Simulation summary

LDA (VWN) gives Ba1 Bi2 Hf1 (space group R-3m) (biaxial ε∥ = -2%, (0001) plane) a density of states within about 0.2 eV of the Fermi level of 0.257 states/eV per atom and a mean Fermi velocity of 5.876 10⁵ m/s. PET-OMat-S (machine-learned potential) gives Co1 Ir3 Sb4 Te4 (space group R3) (+2.4% (0001) biaxial strain, out-of-plane dimension fixed) an energy relative to the unstrained cell of 20.02 meV/atom and a mean in-plane stress, positive in tension of 5.650 GPa. r2SCAN+rVV10 predicts that Re1 Se3 Te1 W1 (space group Pmn21) has a formation energy of -0.2 eV/atom. SevenNet-l3i5 (machine-learned potential) predicts that In1 Sc2 Zn1 (space group P4/mmm) (under +4.5% shear between [100] and [001]) has a lowest optical phonon at the zone centre (negative if imaginary) of 74.39 cm⁻¹. DFT-HSE06 predicts that N2 Sc1 Y1 (space group Pmmn) (keeping the ScInN2 lattice) has a theoretical smallest direct gap of 0.808 eV. AM05 predicts that Ag1 Ba2 Li1 P2 (space group C2/m) has a hole mass (harmonic mean over directions) of 0.228 m_e. AK13 predicts that B2 O4 S1 Se1 Y2 (space group Cm) has a theoretical band gap of 3.6 eV. PET-OMat-S (machine-learned potential) gives Hf2 O1 Si1 (space group P63/mmc) (biaxial ε∥ = +1.5%, (0001) plane) an energy relative to the unstrained cell of 4.451 meV/atom and a mean in-plane stress, positive in tension of 2.677 GPa. DFT (LDA) gives Ca1 Sn1 Te2 (space group P4/mmm) (remark: doubtful: the gap is so narrow that the bands may be inverted) a mean electron effective mass of 0.08 m_e. DFT-HSE06 gives Mg2Zn3O5 (space group I-4m2) (at 3 GPa) a theoretical smallest direct gap of 3.182 eV. As measured, Zn0.6Mg0.4O (alloy, wurtzite, P63mc) has an optical gap of 4.35 eV (film, 298 K, direct-gap plot, excitonic edge, barrier layer, optical transmittance). PET-OMat-S (machine-learned potential) predicts that cadmium germanium phosphide chalcopyrite (biaxial ε∥ = +0.5%, (001) plane) has a lowest optical phonon at the zone centre (negative if imaginary) of 62.61 cm⁻¹. PET-MAD-S 1.6 (machine-learned potential) predicts that Br2 Cl4 Cs2 Si1 (space group I4/mmm) has a shear modulus (Hill average) of 7.67 GPa, a Young's modulus (Hill average) of 18.76 GPa, an elastic constant C11 of 24.65 GPa, an elastic constant C12 of 6.56 GPa, an elastic constant C13 of 6.55 GPa and an elastic constant C33 of 15.50 GPa. PET-OMat-S (machine-learned potential) gives Ca2ZnO3 (space group Cmc21) a shear modulus (Hill average) of 30.96 GPa, a Young's modulus (Hill average) of 83.29 GPa, a Poisson's ratio (Hill average) of 0.345, a longitudinal speed of sound in a polycrystal of 6.091 km/s, a transverse speed of sound in a polycrystal of 2.963 km/s and an elastic Debye temperature of 400.2 K. r2SCAN+D3(BJ) predicts that Ga2 In2 S1 Se3 (space group Pm) (-3% (001) biaxial strain, out-of-plane dimension fixed) has a lowest optical phonon at the zone centre (negative if imaginary) of 49.05 cm⁻¹. r2SCAN+D3(BJ) gives ordered LaI2.5Br0.5 (space group Amm2) a mean distance from Br to its 2 nearest neighbours of 2.974 Å. PET-MAD-S 1.6 (machine-learned potential) gives ScAlN2 (space group P4/mmm) (-0.8% biaxial strain in the (001) plane) (remark: without LO-TO splitting) a highest zone-center phonon frequency of 648 cm-1.